Computed values

Within ωB97M-V//ωB97X-D3(BJ), gaseous AlMe3(AsH3) (name: (arsine)trimethylaluminium) is found to have a weight of As-centered 4p orbitals in the fragmented anion's excess-electron orbital of 68 %, a weight of H-centered 1s orbitals in the fragmented anion's excess-electron orbital of 18 %, a weight of Al-centered 3p orbitals in the fragmented anion's excess-electron orbital of 6 % and an RMS radius of the excess-electron orbital in the fragmented anion of 2.2 angstrom.
gaseous AsMe2(NCO) (name: (isocyanato)dimethylarsine) was studied in ωB97M-V//ωB97X-D3(BJ), where its weight of As-centered 4p orbitals in the fragmented anion's excess-electron orbital equals 78 %, its weight of N-centered 2p orbitals in the fragmented anion's excess-electron orbital equals 8 %, its weight of H-centered 1s orbitals in the fragmented anion's excess-electron orbital equals 5 %, its weight of O-centered 2p orbitals in the fragmented anion's excess-electron orbital equals 4 % and its RMS radius of the excess-electron orbital in the fragmented anion equals 2.0 angstrom.
gaseous BMe3(AsH3) (name: (arsine)trimethylboron) was studied in ωB97M-V//ωB97X-D3(BJ), where its weight of As-centered 4p orbitals in the fragmented anion's excess-electron orbital equals 65 %, its weight of H-centered 1s orbitals in the fragmented anion's excess-electron orbital equals 16 %, its weight of B-centered 2p orbitals in the fragmented anion's excess-electron orbital equals 11 % and its RMS radius of the excess-electron orbital in the fragmented anion equals 2.3 angstrom.